First-principles data

## CaCdLi10 (space group P6/mmm)
DFT-LDA results
remark: doubtful
DOS within ~0.4 eV of EF: 0.511 states/eV per atom

## Zn7MnAs4 (space group P-42m), at 1 GPa
DFT (PBE) results
DOS within ~0.4 eV of EF: 0.391 states/eV per atom
spin polarization near the Fermi level: 3.64 %
largest on-site spin moment: 2.500 μB

## Pb3Hg3STe5 (space group Pmmm)
r2SCAN meta-GGA results
remark: doubtful
DOS within ~0.4 eV of EF: 0.296 states/eV per atom

## Pt4Ni4Pd3Si5 (space group Pm), +2.25% shear strain between [010] and [001]
DFT (PBE) results
DOS within ~0.4 eV of EF: 0.495 states/eV per atom